Simulation summary

Compound; Space group; Functional; Result
triclinic In2SiS3; #2; DFT-r2SCAN; r2SCAN gap without the coupling 0.83 eV
monoclinic CsKMgCl4; #11; r2SCAN+rVV10; electron effective mass 0.43 m_e